DFT results

Compound & Space group & Theory & CIELAB lightness L* & a* & Colour coordinate b* & CIELAB chroma C* \\
\hline
Zr5Ru4Zn & P4/mmm & r2SCAN & 78 & 0.00 & 4 & 4 \\
HfAs2 (hafnium diarsenide) & I4/mcm & r2SCAN & 74 & 1 & -3 & 3 \\
La6Te3SeS2 & C2/m & r²SCAN+rVV10 & 50 & 16 & -1 & 16 \\
Zr2Rh6C & Fm-3m & r2SCAN & 76 & 3 & -3 & 5 \\
MoPd2Au2 & P-3m1 & r2SCAN & 82 & 1 & 1 & 1 \\
Ba2MgIn4Al3 & P-4m2 & r2SCAN & 81 & 1 & -3 & 3 \\
Sc3Ag2Zn7 & R-3m & r2SCAN & 74 & 8 & 7 & 10 \\
Sr3Rh4Ga4 & I-43m & r2SCAN & 76 & 9 & 8 & 12 \\
Pt2Ga2Bi & I4/mmm & r2SCAN & 83 & 2 & 5 & 5 \\
MgAg4Al2 & I4/mmm & r2SCAN & 87 & -1 & 3 & 3 \\
Pd4Cu3In & P4/mmm & r2SCAN & 82 & 0.00 & 5 & 5 \\
Sr2CuGeSi2 & Fmmm & r2SCAN & 71 & -2 & -3 & 4 \\
Fe3Sn2Ge & P6/mmm & r2SCAN & 78 & -2 & 4 & 5 \\
Hg2TeSe & R3m & r²SCAN+rVV10 & 67 & 1 & 6 & 6 \\
La2RuIrB2N2 & P-4m2 & r2SCAN & 71 & 8 & 8 & 11 \\
CaRh6Ge3Si & P-6m2 & r2SCAN & 78 & 1 & 4 & 5 \\